First-principles data

AuNi3Sn4 (P2/m, monoclinic) by r²SCAN → average DOS within approximately ±0.4 eV of the Fermi level 0.446 states/eV per atom
MnFeNi (P3m1, trigonal), neutral Ni-site vacancy, periodic cell with 27 atoms by r²SCAN (remark: doubtful: the cells may be in different spin or electronic states, so their differences needn't come from the stated change) → average DOS within approximately ±0.4 eV of the Fermi level 0.911 states/eV per atom, net μ_spin per cell 56.65 μB
Li3TlTe3 (Pm-3m), Hg substituting for Tl, 1 in 4 by revPBE+D3(BJ) (remark: doubtful: the average over energy may be far from the value at the Fermi level itself, and can even change the other way) → average DOS within approximately ±0.4 eV of the Fermi level 0.381 states/eV per atom
Ba3HfNb2O9 (P4/mmm, tetragonal) by r²SCAN → average DOS within approximately ±0.4 eV of the Fermi level 0.179 states/eV per atom
MnFe2Co2 (Imm2), Ir substituting for Co (next to 3 Co, 5 Fe and 4 Mn), 1 in 14 by r²SCAN → average DOS within approximately ±0.4 eV of the Fermi level 0.983 states/eV per atom, DOS spin polarization near EF -40.16 %, net μ_spin per cell 80.9 μB, largest local magnetic moment (spin contribution) 3.015 μB
Co (Fm-3m), Sn substituting for Co, 1 in 27 by r²SCAN → average DOS within approximately ±0.4 eV of the Fermi level 0.748 states/eV per atom, DOS spin polarization near EF -67.46 %, largest local magnetic moment (spin contribution) 1.986 μB
niobium gallium carbide MAX phase (P63/mmc, hexagonal), P substituting for C, 1 in every 8 substituted by WC → average DOS within approximately ±0.4 eV of the Fermi level 0.466 states/eV per atom
ZrSeTe (P3m1), neutral Te vacancy, 27-atom cell by revTPSS → average DOS within approximately ±0.4 eV of the Fermi level 0.367 states/eV per atom